First-principles data

MoSiTi [#189] by HSE06 (remark: doubtful: it includes the strain energy of another functional's geometry) => formation energy -0.64 eV/atom
CaLa2Mg [#99] by PBEsol => formation energy -0.01 eV/atom
AlSiTi2 [#123] by MACE-MPA-0 (machine-learned potential) => formation energy -0.51 eV/atom
AgBiMg [#129] by LDA (remark: doubtful: it includes the strain energy of another functional's geometry) => formation energy -0.14 eV/atom
GaInPSb [#11] by HSE06 => formation energy 0.00 eV/atom
GaHNaP [#156] by RPA@r2SCAN => formation energy -0.45 eV/atom
PtRu5 [#189] by PBEsol => formation energy 0.00 eV/atom
AgLi3Te [#176] by HSE06 => formation energy -0.52 eV/atom
ZrNbSb [I4/mmm] by PET-MAD-S 1.6 (machine-learned potential) => formation energy -0.59 eV/atom
Ti4BN3 [Pm-3m] by RPA@r2SCAN => formation energy -1.47 eV/atom
ordered Ta0.2Nb0.8 [#166] by HSE06 => formation energy 0.00 eV/atom
Cd3MgS2Se2 [#160] by MS-PBEl => formation energy -0.78 eV/atom
MoSiC2 [P63mc] by AM05 (remark: doubtful: it includes the strain energy of another functional's geometry) => formation energy 0.30 eV/atom
InS3Sb [#161] by PBEsol => formation energy -0.40 eV/atom
Al2Cs2P2S [#12] by PET-OMat-S (machine-learned potential) => formation energy -0.80 eV/atom
SrCa2CuN [P4/mmm] by PET-OMAD-S (machine-learned potential) => formation energy -0.37 eV/atom
Al3PdTaTi [#38] by LDA => formation energy -0.48 eV/atom
AlIn3N2P2 [#35] by PBEsol => formation energy -0.15 eV/atom
O8PbSiSn2 [#12] by r2SCAN+rVV10 => formation energy -1.92 eV/atom
AlF6La [#225] by AM05 (remark: doubtful: it includes the strain energy of another functional's geometry) => formation energy -3.78 eV/atom
AgPtZn2 [#123] by HSE06 => formation energy -0.40 eV/atom
Mo2PtTi [#216] by LDA => formation energy -0.25 eV/atom
AuAg [P-3m1] by r²SCAN => formation energy -0.03 eV/atom; vs expt.: Ag0.5Au0.5 (alloy, Fm-3m): formation enthalpy = -0.95 kcal/mol (solid solution)
MgCuIn [F-43m] by HSE06 => formation energy -0.09 eV/atom
BaGeSi [#187] by rev-vdW-DF2 => formation energy -0.39 eV/atom
Mg2STe4Zn3 [#160] by r2SCAN+SOC (remark: doubtful: it includes the strain energy of another functional's geometry) => formation energy -0.84 eV/atom
AuLaSi2 [#166] by r²SCAN => formation energy -0.54 eV/atom
Zr3N [P6322] by rev-vdW-DF2 => formation energy -1.04 eV/atom
AsIr2LaSi [#107] by AM05 => formation energy -0.91 eV/atom
HfInLiPt [#216] by HSE06 => formation energy -0.88 eV/atom
Ag2CuGeS4 [#82] by r²SCAN => formation energy -0.32 eV/atom
AuMgRbS2 [#67] by r²SCAN => formation energy -1.21 eV/atom